formula & symmetry & case & functional & E_vac − E_VBM at the G0W0 level [eV] & G0W0 electron affinity [eV] \\
\hline
Hg2OCl2 & P-1 & (001) surface & band alignment in G0W0 (on r2SCAN's bands) & 8.72 & 5.55 \\